Relaxed structures from a DFT study of SiH2I2 adsorbed on Co/Si-terminated CoSi(100) precovered with 1.3 iPr-amd per nm²

They can include metastable forms and reference structures, such as a clean host or a free molecule. Learned potentials proposed many of the starting structures, and made any amorphous part.

A slab (C16Co64H36I2N4Si65), relaxed in rev-vdW-DF2 with the first 64 atoms held:
187
Lattice="12.4992 0 0 0 12.4992 0 0 0 27.5" pbc="T T F"
Co 0 2.219 6
Co 6.25 2.219 6
Co 3.125 5.344 6
Co 9.374 5.344 6
Co 0 8.469 6
Co 6.25 8.469 6
Co 3.125 11.594 6
Co 9.374 11.594 6
Si 0.983 0 6.055
Si 7.232 0 6.055
Si 4.107 3.125 6.055
Si 10.357 3.125 6.055
Si 0.983 6.25 6.055
Si 7.232 6.25 6.055
Si 4.107 9.374 6.055
Si 10.357 9.374 6.055
Si 4.687 0.58 6.874
Si 10.937 0.58 6.874
Co 2.468 1.562 6.929
Co 8.718 1.562 6.929
Si 1.562 3.704 6.874
Si 7.812 3.704 6.874
Co 5.593 4.687 6.929
Co 11.842 4.687 6.929
Si 4.687 6.829 6.874
Si 10.937 6.829 6.874
Co 2.468 7.812 6.929
Co 8.718 7.812 6.929
Si 1.562 9.954 6.874
Si 7.812 9.954 6.874
Co 5.593 10.937 6.929
Co 11.842 10.937 6.929
Co 4.687 2.468 8.21
Co 10.937 2.468 8.21
Co 1.562 5.593 8.21
Co 7.812 5.593 8.21
Co 4.687 8.718 8.21
Co 10.937 8.718 8.21
Co 1.562 11.842 8.21
Co 7.812 11.842 8.21
Si 0.58 1.562 8.264
Si 6.829 1.562 8.264
Si 3.704 4.687 8.264
Si 9.954 4.687 8.264
Si 0.58 7.812 8.264
Si 6.829 7.812 8.264
Si 3.704 10.937 8.264
Si 9.954 10.937 8.264
Co 5.344 0 9.138
Co 11.594 0 9.138
Si 3.125 0.983 9.084
Si 9.374 0.983 9.084
Co 2.219 3.125 9.138
Co 8.469 3.125 9.138
Si 0 4.107 9.084
Si 6.25 4.107 9.084
Co 5.344 6.25 9.138
Co 11.594 6.25 9.138
Si 3.125 7.232 9.084
Si 9.374 7.232 9.084
Co 2.219 9.374 9.138
Co 8.469 9.374 9.138
Si 0 10.357 9.084
Si 6.25 10.357 9.084
Co 0.006 2.212 10.416
Co 6.265 2.223 10.425
Co 3.147 5.348 10.424
Co 9.383 5.354 10.424
Co 0.021 8.47 10.423
Co 6.264 8.468 10.432
Co 3.151 11.593 10.419
Co 9.385 11.585 10.421
Si 0.992 0 10.474
Si 4.114 3.135 10.488
Si 10.352 3.12 10.481
Si 0.995 6.252 10.483
Si 7.229 6.258 10.493
Si 4.117 9.352 10.511
Si 10.357 9.379 10.485
Si 7.231 12.482 10.493
Si 4.709 0.567 11.287
Si 10.937 0.563 11.317
Co 8.73 1.527 11.303
Co 2.466 1.579 11.335
Si 1.568 3.699 11.299
Si 7.828 3.69 11.296
Co 5.598 4.692 11.337
Co 11.845 4.665 11.279
Si 10.947 6.82 11.288
Co 2.503 7.764 11.342
Co 8.715 7.807 11.349
Si 1.584 9.942 11.284
Si 7.832 9.923 11.339
Co 11.847 10.934 11.319
Si 4.707 6.814 11.351
Co 5.621 10.879 11.35
Co 4.715 2.481 12.597
Co 10.968 2.493 12.598
Co 1.602 5.571 12.583
Co 7.845 5.598 12.605
Co 4.735 8.706 12.645
Co 10.988 8.728 12.582
Co 7.847 11.83 12.6
Co 1.62 11.868 12.576
Si 0.576 1.525 12.752
Si 3.708 4.653 12.843
Si 0.615 7.788 12.795
Si 3.732 10.894 12.814
Si 9.971 10.898 12.842
Si 6.859 1.525 12.87
Si 9.977 4.669 12.855
Si 6.832 7.765 12.89
Si 3.222 0.902 13.43
Co 8.469 3.055 13.404
Si 6.347 3.999 13.422
Si 0.027 4.088 13.42
Co 11.597 6.2 13.391
Si 9.486 7.141 13.442
Co 2.202 9.341 13.373
Si 0.097 10.301 13.417
Co 5.328 12.438 13.363
Si 9.449 0.921 13.452
Co 11.609 12.417 13.5
Co 2.205 3.007 13.597
Co 5.328 6.097 13.591
Si 3.221 7.174 13.645
Co 8.526 9.236 13.571
Si 6.421 10.275 13.635
H 2.668 3.708 14.884
H 4.99 11.867 15.098
H 0.959 7.194 15.163
H 10.581 9.309 15.347
N 2.955 6.91 15.447
H 7.055 5.426 15.466
N 5.133 6.12 15.524
N 8.565 9.537 15.497
N 6.428 10.43 15.457
Si 1.394 2.54 15.568
H 1.78 9.376 15.824
I 12.358 0.406 15.922
C 1.628 7.215 16.042
C 5.46 11.406 16.022
H 0.358 3.467 16.135
H 3.915 9.914 16.087
H 5.571 3.564 16.231
C 4.022 6.46 16.165
H 9.747 7.1 16.151
C 9.867 9.288 16.185
C 7.521 10.015 16.154
H 7.019 0.401 16.304
C 6.323 5.604 16.266
H 7.266 7.514 16.531
C 1.533 8.632 16.604
H 5.373 0.938 16.721
C 4.269 10.748 16.708
C 6.072 0.091 16.773
H 1.436 5.158 16.763
H 12.455 6.112 16.84
C 10.025 7.916 16.836
H 9.988 11.383 16.799
H 3.45 11.475 16.827
C 6.093 4.243 16.925
H 0.5 8.832 16.927
C 1.045 6.157 16.989
C 7.016 6.639 17.145
H 11.083 7.779 17.101
C 10.316 10.394 17.148
H 7.068 3.79 17.164
H 11.414 10.399 17.184
H 7.954 6.199 17.512
H 2.196 8.803 17.465
I 2.769 2.205 17.695
C 3.873 6.339 17.661
C 7.467 10.066 17.664
H 4.518 10.361 17.708
H 5.502 4.289 17.849
H 9.441 7.812 17.76
H 6.244 12.379 17.837
H 3.33 5.416 17.911
H 6.451 6.982 18.022
H 6.432 9.966 18.003
H 1.228 6.37 18.051
H 3.31 7.186 18.067
H 8.04 9.24 18.093
H 7.87 11.004 18.063
H 4.833 6.296 18.167
H 9.965 10.248 18.178

A slab (C16Co64H36I2N4Si65), relaxed in rev-vdW-DF2 with the first 64 atoms held:
187
Lattice="12.4992 0 0 0 12.4992 0 0 0 27.5" pbc="T T F"
Co 0 2.219 6
Co 6.25 2.219 6
Co 3.125 5.344 6
Co 9.374 5.344 6
Co 0 8.469 6
Co 6.25 8.469 6
Co 3.125 11.594 6
Co 9.374 11.594 6
Si 0.983 0 6.055
Si 7.232 0 6.055
Si 4.107 3.125 6.055
Si 10.357 3.125 6.055
Si 0.983 6.25 6.055
Si 7.232 6.25 6.055
Si 4.107 9.374 6.055
Si 10.357 9.374 6.055
Si 4.687 0.58 6.874
Si 10.937 0.58 6.874
Co 2.468 1.562 6.929
Co 8.718 1.562 6.929
Si 1.562 3.704 6.874
Si 7.812 3.704 6.874
Co 5.593 4.687 6.929
Co 11.842 4.687 6.929
Si 4.687 6.829 6.874
Si 10.937 6.829 6.874
Co 2.468 7.812 6.929
Co 8.718 7.812 6.929
Si 1.562 9.954 6.874
Si 7.812 9.954 6.874
Co 5.593 10.937 6.929
Co 11.842 10.937 6.929
Co 4.687 2.468 8.21
Co 10.937 2.468 8.21
Co 1.562 5.593 8.21
Co 7.812 5.593 8.21
Co 4.687 8.718 8.21
Co 10.937 8.718 8.21
Co 1.562 11.842 8.21
Co 7.812 11.842 8.21
Si 0.58 1.562 8.264
Si 6.829 1.562 8.264
Si 3.704 4.687 8.264
Si 9.954 4.687 8.264
Si 0.58 7.812 8.264
Si 6.829 7.812 8.264
Si 3.704 10.937 8.264
Si 9.954 10.937 8.264
Co 5.344 0 9.138
Co 11.594 0 9.138
Si 3.125 0.983 9.084
Si 9.374 0.983 9.084
Co 2.219 3.125 9.138
Co 8.469 3.125 9.138
Si 0 4.107 9.084
Si 6.25 4.107 9.084
Co 5.344 6.25 9.138
Co 11.594 6.25 9.138
Si 3.125 7.232 9.084
Si 9.374 7.232 9.084
Co 2.219 9.374 9.138
Co 8.469 9.374 9.138
Si 0 10.357 9.084
Si 6.25 10.357 9.084
Co 0.015 2.22 10.422
Co 6.264 2.224 10.424
Co 3.152 5.352 10.42
Co 9.389 5.351 10.423
Co 0.006 8.459 10.418
Co 6.267 8.467 10.429
Co 3.133 11.579 10.424
Co 9.385 11.592 10.422
Si 4.119 3.126 10.493
Si 10.358 3.128 10.486
Si 7.237 6.245 10.5
Si 0.992 6.251 10.476
Si 4.12 9.374 10.504
Si 10.349 9.368 10.479
Si 0.983 12.495 10.486
Si 7.229 12.493 10.485
Si 4.683 0.589 11.274
Si 10.947 0.559 11.289
Co 2.476 1.541 11.292
Co 8.719 1.558 11.327
Si 1.573 3.69 11.292
Si 7.842 3.685 11.332
Co 5.63 4.643 11.342
Co 11.847 4.671 11.329
Si 4.715 6.828 11.293
Si 10.946 6.807 11.315
Co 2.475 7.828 11.343
Si 1.565 9.945 11.306
Si 7.824 9.929 11.34
Co 5.613 10.899 11.343
Co 11.843 10.902 11.286
Co 8.716 7.816 11.357
Co 4.749 2.512 12.624
Co 10.985 2.459 12.588
Co 1.619 5.607 12.573
Co 7.848 5.583 12.609
Co 4.751 8.742 12.636
Co 10.967 8.726 12.593
Co 1.578 11.824 12.605
Co 7.825 11.832 12.585
Si 6.851 1.552 12.837
Si 3.723 4.656 12.783
Si 0.579 7.771 12.755
Si 3.7 10.88 12.813
Si 9.941 10.875 12.841
Si 0.609 1.52 12.861
Si 9.975 4.629 12.857
Si 6.857 7.797 12.886
Co 5.284 12.467 13.329
Si 9.461 0.858 13.414
Si 3.189 0.955 13.417
Co 2.205 3.075 13.408
Si 0.101 4.03 13.442
Co 5.335 6.191 13.367
Si 3.238 7.151 13.436
Si 0.017 10.311 13.43
Co 11.571 12.42 13.399
Co 11.621 6.15 13.491
Si 9.463 7.122 13.451
Co 8.526 2.968 13.561
Si 6.438 4.034 13.626
Co 2.201 9.245 13.62
Co 8.486 9.236 13.627
Si 6.382 10.345 13.622
H 2.65 9.914 14.938
H 4.939 12.021 15.031
H 4.845 5.377 15.123
H 10.484 2.728 15.371
N 6.356 4.03 15.45
N 6.301 10.518 15.435
N 8.493 3.139 15.497
Si 1.42 8.748 15.604
H 10.243 8.66 15.6
N 8.342 9.429 15.568
H 7.213 0.539 15.656
H 3.756 3.367 15.949
I 12.444 6.528 15.885
C 5.528 11.689 15.941
C 5.296 4.892 16.037
H 9.427 0.596 16.062
C 9.759 2.755 16.198
C 7.434 3.584 16.154
H 0.423 9.695 16.21
C 7.297 9.958 16.182
H 8.943 6.807 16.32
C 6.392 0.375 16.366
H 5.768 1.282 16.378
H 6.708 6.493 16.387
C 9.489 8.901 16.364
H 10.418 10.841 16.6
C 4.129 4.127 16.656
H 3.863 10.499 16.672
C 9.761 1.347 16.796
H 10.12 4.814 16.811
H 3.309 4.827 16.879
C 5.811 6.071 16.861
H 5.038 6.852 16.878
C 4.403 11.414 16.934
H 3.691 12.255 16.904
H 10.792 1.086 17.083
C 9.178 7.579 17.072
H 11.4 3.665 17.25
C 10.309 3.796 17.18
C 10.165 9.974 17.229
H 6.812 0.245 17.375
H 4.399 3.619 17.596
H 10.063 7.243 17.629
H 11.106 9.565 17.628
H 9.129 1.248 17.691
C 7.366 3.588 17.662
C 7.065 9.921 17.674
H 8.332 7.629 17.768
I 2.664 8.196 17.789
H 6.037 5.813 17.904
H 6.104 9.415 17.856
H 6.329 3.524 18.001
H 4.76 11.319 17.969
H 7.91 2.734 18.072
H 7.807 4.503 18.08
H 9.568 10.328 18.079
H 6.99 10.931 18.096
H 9.905 3.708 18.197
H 7.842 9.392 18.219

A slab (C16Co64H36I2N4Si65), relaxed in rev-vdW-DF2 with the first 64 atoms held:
187
Lattice="12.4992 0 0 0 12.4992 0 0 0 27.5" pbc="T T F"
Co 0 2.219 6
Co 6.25 2.219 6
Co 3.125 5.344 6
Co 9.374 5.344 6
Co 0 8.469 6
Co 6.25 8.469 6
Co 3.125 11.594 6
Co 9.374 11.594 6
Si 0.983 0 6.055
Si 7.232 0 6.055
Si 4.107 3.125 6.055
Si 10.357 3.125 6.055
Si 0.983 6.25 6.055
Si 7.232 6.25 6.055
Si 4.107 9.374 6.055
Si 10.357 9.374 6.055
Si 4.687 0.58 6.874
Si 10.937 0.58 6.874
Co 2.468 1.562 6.929
Co 8.718 1.562 6.929
Si 1.562 3.704 6.874
Si 7.812 3.704 6.874
Co 5.593 4.687 6.929
Co 11.842 4.687 6.929
Si 4.687 6.829 6.874
Si 10.937 6.829 6.874
Co 2.468 7.812 6.929
Co 8.718 7.812 6.929
Si 1.562 9.954 6.874
Si 7.812 9.954 6.874
Co 5.593 10.937 6.929
Co 11.842 10.937 6.929
Co 4.687 2.468 8.21
Co 10.937 2.468 8.21
Co 1.562 5.593 8.21
Co 7.812 5.593 8.21
Co 4.687 8.718 8.21
Co 10.937 8.718 8.21
Co 1.562 11.842 8.21
Co 7.812 11.842 8.21
Si 0.58 1.562 8.264
Si 6.829 1.562 8.264
Si 3.704 4.687 8.264
Si 9.954 4.687 8.264
Si 0.58 7.812 8.264
Si 6.829 7.812 8.264
Si 3.704 10.937 8.264
Si 9.954 10.937 8.264
Co 5.344 0 9.138
Co 11.594 0 9.138
Si 3.125 0.983 9.084
Si 9.374 0.983 9.084
Co 2.219 3.125 9.138
Co 8.469 3.125 9.138
Si 0 4.107 9.084
Si 6.25 4.107 9.084
Co 5.344 6.25 9.138
Co 11.594 6.25 9.138
Si 3.125 7.232 9.084
Si 9.374 7.232 9.084
Co 2.219 9.374 9.138
Co 8.469 9.374 9.138
Si 0 10.357 9.084
Si 6.25 10.357 9.084
Co 0.006 2.212 10.416
Co 6.265 2.222 10.425
Co 3.147 5.347 10.424
Co 9.383 5.354 10.424
Co 0.021 8.47 10.423
Co 6.264 8.468 10.432
Co 3.151 11.593 10.419
Co 9.385 11.585 10.421
Si 0.992 0 10.475
Si 4.114 3.134 10.488
Si 10.352 3.119 10.481
Si 0.995 6.252 10.483
Si 7.229 6.258 10.493
Si 4.117 9.351 10.511
Si 10.357 9.379 10.485
Si 7.231 12.482 10.494
Si 4.709 0.566 11.287
Si 10.937 0.563 11.316
Co 8.73 1.526 11.302
Co 2.465 1.579 11.335
Si 1.568 3.698 11.299
Si 7.829 3.69 11.296
Co 5.598 4.691 11.336
Co 11.845 4.664 11.279
Si 10.947 6.82 11.288
Co 2.503 7.764 11.342
Co 8.715 7.807 11.348
Si 1.584 9.942 11.284
Si 7.832 9.922 11.34
Co 11.847 10.933 11.319
Si 4.707 6.813 11.351
Co 5.621 10.878 11.35
Co 4.714 2.481 12.597
Co 10.968 2.493 12.598
Co 1.603 5.571 12.583
Co 7.846 5.597 12.604
Co 4.735 8.705 12.645
Co 10.988 8.728 12.582
Co 7.846 11.829 12.6
Co 1.619 11.867 12.577
Si 0.576 1.524 12.752
Si 3.708 4.652 12.844
Si 0.615 7.788 12.795
Si 3.732 10.893 12.813
Si 9.971 10.897 12.842
Si 6.859 1.523 12.87
Si 9.977 4.668 12.856
Si 6.832 7.764 12.89
Si 3.221 0.901 13.431
Co 8.469 3.055 13.404
Si 6.346 3.997 13.42
Si 0.027 4.088 13.42
Co 11.597 6.2 13.391
Si 9.486 7.141 13.442
Co 2.202 9.34 13.374
Si 0.096 10.3 13.417
Co 5.327 12.437 13.363
Si 9.449 0.92 13.452
Co 11.608 12.416 13.5
Co 2.204 3.006 13.598
Co 5.329 6.095 13.59
Si 3.222 7.173 13.646
Co 8.526 9.235 13.571
Si 6.421 10.273 13.635
H 2.666 3.707 14.886
H 4.986 11.856 15.1
H 0.963 7.182 15.165
N 2.961 6.913 15.448
H 10.581 9.32 15.351
H 7.047 5.391 15.458
N 5.138 6.116 15.523
N 8.562 9.531 15.498
N 6.424 10.419 15.457
Si 1.391 2.541 15.569
H 1.782 9.374 15.815
I 12.352 0.406 15.923
C 1.633 7.213 16.044
C 5.456 11.394 16.024
H 0.356 3.469 16.134
H 9.765 7.1 16.144
H 3.921 9.891 16.102
H 5.533 3.556 16.232
C 4.03 6.463 16.165
C 9.865 9.289 16.188
C 7.514 10.002 16.155
H 7.013 0.391 16.304
C 6.322 5.582 16.261
H 7.284 7.483 16.529
C 1.529 8.632 16.597
H 5.368 0.924 16.729
C 4.266 10.737 16.712
C 6.068 0.078 16.776
H 1.453 5.159 16.776
C 10.033 7.915 16.833
H 9.972 11.383 16.808
H 3.44 11.459 16.816
C 6.071 4.226 16.922
H 12.468 6.107 16.854
H 0.493 8.832 16.909
C 1.059 6.157 16.998
C 7.041 6.602 17.137
H 11.091 7.787 17.103
H 7.039 3.756 17.158
C 10.302 10.394 17.157
H 11.4 10.405 17.2
H 7.984 6.15 17.476
H 2.184 8.811 17.463
I 2.762 2.202 17.698
C 3.888 6.357 17.663
C 7.453 10.037 17.665
H 4.511 10.367 17.72
H 5.487 4.285 17.85
H 9.445 7.802 17.754
H 6.245 12.363 17.839
H 3.355 5.432 17.927
H 6.5 6.936 18.032
H 6.417 9.924 17.997
H 1.245 6.377 18.058
H 3.319 7.204 18.061
H 8.032 9.213 18.089
H 7.845 10.975 18.076
H 4.852 6.33 18.163
H 9.946 10.244 18.185

A slab (C16Co64H36I2N4Si65), relaxed in rev-vdW-DF2 with the first 64 atoms held:
187
Lattice="12.4992 0 0 0 12.4992 0 0 0 27.5" pbc="T T F"
Co 0 2.219 6
Co 6.25 2.219 6
Co 3.125 5.344 6
Co 9.374 5.344 6
Co 0 8.469 6
Co 6.25 8.469 6
Co 3.125 11.594 6
Co 9.374 11.594 6
Si 0.983 0 6.055
Si 7.232 0 6.055
Si 4.107 3.125 6.055
Si 10.357 3.125 6.055
Si 0.983 6.25 6.055
Si 7.232 6.25 6.055
Si 4.107 9.374 6.055
Si 10.357 9.374 6.055
Si 4.687 0.58 6.874
Si 10.937 0.58 6.874
Co 2.468 1.562 6.929
Co 8.718 1.562 6.929
Si 1.562 3.704 6.874
Si 7.812 3.704 6.874
Co 5.593 4.687 6.929
Co 11.842 4.687 6.929
Si 4.687 6.829 6.874
Si 10.937 6.829 6.874
Co 2.468 7.812 6.929
Co 8.718 7.812 6.929
Si 1.562 9.954 6.874
Si 7.812 9.954 6.874
Co 5.593 10.937 6.929
Co 11.842 10.937 6.929
Co 4.687 2.468 8.21
Co 10.937 2.468 8.21
Co 1.562 5.593 8.21
Co 7.812 5.593 8.21
Co 4.687 8.718 8.21
Co 10.937 8.718 8.21
Co 1.562 11.842 8.21
Co 7.812 11.842 8.21
Si 0.58 1.562 8.264
Si 6.829 1.562 8.264
Si 3.704 4.687 8.264
Si 9.954 4.687 8.264
Si 0.58 7.812 8.264
Si 6.829 7.812 8.264
Si 3.704 10.937 8.264
Si 9.954 10.937 8.264
Co 5.344 0 9.138
Co 11.594 0 9.138
Si 3.125 0.983 9.084
Si 9.374 0.983 9.084
Co 2.219 3.125 9.138
Co 8.469 3.125 9.138
Si 0 4.107 9.084
Si 6.25 4.107 9.084
Co 5.344 6.25 9.138
Co 11.594 6.25 9.138
Si 3.125 7.232 9.084
Si 9.374 7.232 9.084
Co 2.219 9.374 9.138
Co 8.469 9.374 9.138
Si 0 10.357 9.084
Si 6.25 10.357 9.084
Co 0.01 2.222 10.428
Co 6.269 2.216 10.429
Co 3.148 5.346 10.415
Co 9.383 5.334 10.429
Co 0.012 8.462 10.413
Co 6.266 8.466 10.425
Co 3.145 11.592 10.424
Co 9.384 11.607 10.423
Si 0.985 0.004 10.481
Si 7.229 0.002 10.501
Si 4.122 3.11 10.483
Si 10.352 3.127 10.501
Si 0.992 6.25 10.475
Si 7.232 6.226 10.498
Si 4.12 9.389 10.492
Si 10.354 9.373 10.474
Si 4.718 0.557 11.339
Si 10.945 0.576 11.3
Co 2.479 1.541 11.293
Si 1.571 3.691 11.293
Co 5.623 4.638 11.336
Co 11.847 4.673 11.341
Si 4.702 6.83 11.281
Si 10.954 6.8 11.312
Co 2.468 7.834 11.335
Co 8.738 7.766 11.307
Si 7.818 9.941 11.291
Si 1.568 9.952 11.292
Co 11.846 10.918 11.282
Co 8.709 1.562 11.359
Si 7.825 3.676 11.35
Co 5.604 10.93 11.354
Co 4.739 2.479 12.606
Co 10.979 2.474 12.616
Co 1.619 5.608 12.574
Co 7.838 5.578 12.624
Co 4.724 8.742 12.604
Co 10.989 8.731 12.574
Co 1.593 11.827 12.589
Co 7.834 11.829 12.613
Si 3.726 4.66 12.75
Si 0.585 7.766 12.753
Si 6.843 7.806 12.835
Si 3.709 10.884 12.831
Si 9.972 10.915 12.845
Si 0.618 1.535 12.878
Si 6.818 1.493 12.892
Si 9.965 4.627 12.87
Si 3.177 0.945 13.401
Si 9.46 0.889 13.448
Co 2.221 3.082 13.412
Co 5.321 6.214 13.353
Si 9.48 7.134 13.425
Si 3.219 7.162 13.434
Co 8.534 9.256 13.352
Si 0.031 10.319 13.416
Co 11.589 12.434 13.403
Si 0.109 4.043 13.459
Co 11.622 6.161 13.515
Co 8.455 2.995 13.606
Si 6.356 4.04 13.628
Co 2.196 9.271 13.616
Si 6.389 10.288 13.582
Co 5.272 12.365 13.607
H 2.768 9.932 14.885
H 4.708 5.433 15.134
H 8.371 9.45 15.1
H 10.363 3.005 15.439
H 3.498 3.291 15.437
N 6.391 10.087 15.373
N 8.34 3.24 15.538
N 6.162 4.033 15.464
Si 1.535 8.745 15.611
N 5.138 12.014 15.569
H 2.452 12.403 15.748
H 4.506 1.43 15.786
C 4.989 4.786 16.009
I 12.371 6.662 15.956
H 7.157 7.51 15.963
C 7.655 9.601 15.976
H 9.534 0.826 16.108
C 5.565 10.892 16.113
C 7.25 3.642 16.182
H 8.371 11.619 16.227
C 9.625 2.987 16.257
C 3.751 3.943 16.294
C 4.441 0.527 16.41
H 2.894 4.611 16.477
C 2.958 0.258 16.66
C 7.601 8.242 16.652
I 12.449 10.495 16.708
H 9.806 5.087 16.824
H 2.376 8.418 16.813
C 8.36 10.678 16.793
C 9.726 1.593 16.872
H 8.623 7.913 16.901
H 2.457 1.189 16.971
H 4.495 6.601 17.039
H 9.397 10.375 16.994
H 6.223 6.21 17.124
H 10.749 1.43 17.246
H 3.884 3.312 17.185
C 10.07 4.095 17.221
C 5.221 5.779 17.153
H 11.166 4.054 17.31
H 4.899 9.271 17.301
H 2.775 12.009 17.444
H 6.281 1.005 17.46
C 5.13 10.335 17.451
H 7.013 8.273 17.581
C 5.218 0.847 17.692
H 9.028 1.427 17.706
C 7.17 3.669 17.689
H 4.234 10.821 17.838
H 7.867 10.857 17.761
H 6.139 3.511 18.014
H 4.817 1.77 18.135
H 7.784 2.879 18.126
H 7.513 4.629 18.096
H 5.055 5.332 18.143
H 9.66 3.998 18.234
H 5.918 10.398 18.216
H 5.139 0.072 18.463

A slab (C16Co64H36I2N4Si65), relaxed in rev-vdW-DF2 with the first 64 atoms held:
187
Lattice="12.4992 0 0 0 12.4992 0 0 0 27.5" pbc="T T F"
Co 0 2.219 6
Co 6.25 2.219 6
Co 3.125 5.344 6
Co 9.374 5.344 6
Co 0 8.469 6
Co 6.25 8.469 6
Co 3.125 11.594 6
Co 9.374 11.594 6
Si 0.983 0 6.055
Si 7.232 0 6.055
Si 4.107 3.125 6.055
Si 10.357 3.125 6.055
Si 0.983 6.25 6.055
Si 7.232 6.25 6.055
Si 4.107 9.374 6.055
Si 10.357 9.374 6.055
Si 4.687 0.58 6.874
Si 10.937 0.58 6.874
Co 2.468 1.562 6.929
Co 8.718 1.562 6.929
Si 1.562 3.704 6.874
Si 7.812 3.704 6.874
Co 5.593 4.687 6.929
Co 11.842 4.687 6.929
Si 4.687 6.829 6.874
Si 10.937 6.829 6.874
Co 2.468 7.812 6.929
Co 8.718 7.812 6.929
Si 1.562 9.954 6.874
Si 7.812 9.954 6.874
Co 5.593 10.937 6.929
Co 11.842 10.937 6.929
Co 4.687 2.468 8.21
Co 10.937 2.468 8.21
Co 1.562 5.593 8.21
Co 7.812 5.593 8.21
Co 4.687 8.718 8.21
Co 10.937 8.718 8.21
Co 1.562 11.842 8.21
Co 7.812 11.842 8.21
Si 0.58 1.562 8.264
Si 6.829 1.562 8.264
Si 3.704 4.687 8.264
Si 9.954 4.687 8.264
Si 0.58 7.812 8.264
Si 6.829 7.812 8.264
Si 3.704 10.937 8.264
Si 9.954 10.937 8.264
Co 5.344 0 9.138
Co 11.594 0 9.138
Si 3.125 0.983 9.084
Si 9.374 0.983 9.084
Co 2.219 3.125 9.138
Co 8.469 3.125 9.138
Si 0 4.107 9.084
Si 6.25 4.107 9.084
Co 5.344 6.25 9.138
Co 11.594 6.25 9.138
Si 3.125 7.232 9.084
Si 9.374 7.232 9.084
Co 2.219 9.374 9.138
Co 8.469 9.374 9.138
Si 0 10.357 9.084
Si 6.25 10.357 9.084
Co 0.016 2.213 10.423
Co 6.265 2.224 10.43
Co 3.142 5.348 10.425
Co 9.383 5.336 10.421
Co 0.011 8.464 10.427
Co 6.261 8.472 10.426
Co 3.14 11.598 10.425
Co 9.387 11.589 10.421
Si 0.991 0 10.496
Si 4.109 3.121 10.497
Si 10.36 3.119 10.483
Si 7.229 6.246 10.484
Si 0.991 6.25 10.493
Si 4.106 9.371 10.495
Si 10.357 9.372 10.492
Si 7.231 12.497 10.486
Si 4.706 0.564 11.335
Si 10.942 0.566 11.298
Co 2.496 1.524 11.335
Co 8.731 1.529 11.311
Si 1.575 3.708 11.281
Si 7.826 3.685 11.305
Co 5.593 4.689 11.345
Co 11.862 4.665 11.296
Si 4.703 6.813 11.334
Si 10.938 6.82 11.297
Co 2.491 7.776 11.334
Co 8.731 7.773 11.303
Si 7.824 9.935 11.296
Si 1.57 9.961 11.284
Co 5.593 10.937 11.34
Co 11.859 10.915 11.302
Co 4.708 2.465 12.608
Co 10.979 2.487 12.594
Co 1.627 5.635 12.619
Co 7.848 5.594 12.596
Co 4.7 8.713 12.603
Co 10.973 8.738 12.611
Co 7.856 11.84 12.595
Co 1.628 11.889 12.625
Si 6.841 1.512 12.828
Si 0.602 1.55 12.796
Si 9.971 4.666 12.803
Si 0.598 7.799 12.795
Si 6.83 7.758 12.821
Si 3.738 4.688 12.857
Si 3.738 10.939 12.857
Si 9.979 10.909 12.855
Co 2.215 3.101 13.345
Co 2.208 9.356 13.346
Co 8.47 3.053 13.43
Si 0.108 4.074 13.428
Co 11.579 6.191 13.402
Co 8.453 9.295 13.399
Si 6.332 10.246 13.441
Si 0.099 10.33 13.441
Co 11.586 12.449 13.405
Si 9.474 0.923 13.46
Si 6.332 4.002 13.451
Si 9.463 7.178 13.462
Si 3.258 0.936 13.634
Co 5.36 6.136 13.575
Si 3.237 7.188 13.619
Co 5.373 12.38 13.565
H 1.213 1.473 15.238
H 1.119 7.568 15.212
H 7.302 12.12 15.312
H 7.224 5.749 15.386
N 3.092 7.132 15.447
N 5.337 0.137 15.482
N 3.136 0.858 15.467
N 5.295 6.42 15.487
C 1.863 1.272 16.108
C 4.237 6.878 16.141
C 1.793 7.47 16.082
H 2.26 9.592 16.136
C 4.278 0.569 16.152
C 6.546 6.029 16.206
H 1.067 11.764 16.21
C 6.629 12.317 16.159
H 7.252 1.892 16.287
H 2.541 3.331 16.295
I 10.172 3.814 16.284
H 1.158 5.415 16.271
H 7.364 8.036 16.271
H 6.105 10.218 16.328
H 5.867 3.981 16.375
C 1.744 8.844 16.762
C 1.151 0.147 16.861
C 7.295 0.98 16.902
C 1.923 2.61 16.856
H 0.906 3.027 16.919
C 1.185 6.323 16.892
C 7.293 7.156 16.929
H 0.692 9.159 16.855
C 6.577 11.002 16.943
H 8.36 0.729 17.041
C 6.334 4.747 17.016
H 0.129 0.475 17.113
H 8.32 6.811 17.131
H 0.147 6.581 17.155
H 7.602 10.673 17.174
H 7.304 4.359 17.359
C 4.32 0.824 17.638
C 4.283 7.231 17.607
H 4.559 8.294 17.708
H 4.596 1.875 17.823
H 1.718 6.088 17.825
H 2.19 8.864 17.766
H 1.643 12.343 17.797
H 6.875 1.202 17.892
H 2.316 2.534 17.88
H 5.696 4.878 17.902
H 6.855 7.468 17.886
H 6.024 11.067 17.892
H 5.054 0.192 18.137
H 3.349 0.647 18.103
H 3.314 7.093 18.088
H 5.019 6.641 18.152
H 10.414 1.444 18.527
Si 10.45 2.932 18.583
H 11.761 3.405 19.108
I 8.719 3.644 20.191
